Computed values

Compound; Symmetry; Case; Theory; Remark; Result
sapphire (alumina); -; Ca atom occupying an Al lattice site next to a Si atom occupying an Al lattice site, charge +1, spin 1/2, about C1 symmetry, nucleus: Si with 6 O at 1.80 to 1.84 Å, part of the defect, 5.28 Å from the atom with the most spin; DD-PBE0 on HSE06 geometries; -; spin-up minus spin-down electron count in the atom's Voronoi cell 0.000 electrons
4H-silicon carbide; -; Mg atom occupying a Si lattice site next to a Sc atom occupying a Si lattice site, 4H polytype, charge 0, spin 3/2, on the hexagonal site of Si and the quasi-cubic site of Si, about Cs symmetry, nucleus: C with 2 Si at 1.82 Å, 1 Mg at 2.08 Å and 1 Sc at 2.10 Å, with the most spin; r²SCAN on HSE06 geometries; the ground state is unsure; spin-up minus spin-down electron count in the atom's Voronoi cell 0.604 electrons
diamond cubic silicon; Fd-3m, No. 227; substitutional Zn next to interstitial Cr, charge 0, spin 2, about Cs symmetry, nucleus: Cr with 1 Zn at 2.45 Å and 9 Si at 2.54 to 2.84 Å, part of the defect and with the most spin; DD-PBE0 on HSE06 geometries; -; spin-up minus spin-down electron count in the atom's Voronoi cell 3.404 electrons
diamond-cubic germanium; Fd-3m, No. 227; substitutional Mg, at the measured lattice, charge -1, spin 1/2, about Cs symmetry, nucleus: Ge with 4 Ge at 2.42 to 2.45 Å, 2.42 Å from the atom with the most spin; PBEsol on HSE06 geometries; "not fully relaxed; probably depends on the cell's size; sensitive to the k-mesh"; spin-up minus spin-down electron count in the atom's Voronoi cell 0.012 electrons
monoclinic hafnium oxide; -; Mg atom occupying a Hf lattice site next to interstitial Cu, charge 0, spin 1/2, about C1 symmetry, nucleus: Hf with 7 O at 2.07 to 2.22 Å and 1 Cu at 2.65 Å, 2.65 Å from the atom with the most spin; HSE06; -; "spin-up minus spin-down electron count in the atom's Voronoi cell -0.005 electrons; d-orbital spin population in the atom's PAW sphere -0.004 electrons"
wurtzite gallium nitride; P63mc, No. 186; Ca atom occupying a Ga lattice site next to a Mg atom occupying a Ga lattice site, charge 0, spin 1, about C1 symmetry, nucleus: Ga with 4 N at 1.92 to 1.95 Å, 1.93 Å from the atom with the most spin; PBEsol on HSE06 geometries; -; spin-up minus spin-down electron count in the atom's Voronoi cell -0.002 electrons
cubic carbon; Fd-3m, No. 227; substitutional S, charge -1, spin 1/2, about C2v symmetry, nucleus: C with 4 C at 1.53 to 1.56 Å, 3.07 Å from the atom with the most spin, mean of 4 alike; r²SCAN on HSE06 geometries; probably depends on the cell's size; spin-up minus spin-down electron count in the atom's Voronoi cell 0.008 electrons
wurtzite aluminum nitride; P63mc, No. 186; Ir atom occupying an Al lattice site, charge -2, spin 1, about C3v symmetry, nucleus: Ir with 4 N at 2.03 to 2.25 Å, part of the defect and with the most spin; HSE06; -; "spin-up minus spin-down electron count in the atom's Voronoi cell 1.333 electrons; atomic s spin population ρs (PAW sphere) 0.090 electrons; p-orbital spin population in the atom's PAW sphere 0.025 electrons; d-orbital spin population in the atom's PAW sphere 1.139 electrons; f-electron spin density integrated over the atomic PAW sphere 0.001 electrons"
cubic yttrium oxide; -; Ca atom occupying an Y lattice site next to a Hf atom occupying an Y lattice site, charge -1, spin 1/2, on the Y site with 6 O at a mean 2.28 Å and the Y site with 6 O at a mean 2.28 Å, about C1 symmetry, nucleus: Y with 6 O at 2.24 to 2.38 Å, 3.8 Å from the atom with the most spin; r²SCAN on HSE06 geometries; -; spin-up minus spin-down electron count in the atom's Voronoi cell 0.143 electrons
beta-gallium oxide; -; Si atom occupying a Ga lattice site next to a Zn atom occupying a Ga lattice site, charge +1, spin 1/2, on the Ga site with 4 O at a mean 1.84 Å and the Ga site with 4 O at a mean 1.84 Å, about C1 symmetry, nucleus: Si with 4 O at 1.63 to 1.66 Å, part of the defect, 4.72 Å from the atom with the most spin; DD-PBE0 on HSE06 geometries; -; spin-up minus spin-down electron count in the atom's Voronoi cell 0.000 electrons
alpha-quartz silica; P3221, No. 154; B atom occupying a Si lattice site next to a Zr atom occupying a Si lattice site, charge 0, spin 1/2, about C1 symmetry, nucleus: Si with 4 O at 1.61 to 1.63 Å, 3.9 Å from the atom with the most spin; HSE06; -; spin-up minus spin-down electron count in the atom's Voronoi cell -0.001 electrons
monoclinic ZrO2; P21/c; Pt on Zr's site, charge +2, spin 1, about C1 symmetry, nucleus: Zr with 7 O at 2.06 to 2.26 Å, 4.33 Å from the atom with the most spin; DD-PBE0 on HSE06 geometries; a lower, rearranged state exists; spin-up minus spin-down electron count in the atom's Voronoi cell 0.002 electrons